First-principles data

Within HSE06, Al4 Ni1 Si1 (P4/mmm) is found to have a bulk elastic modulus of 102 GPa.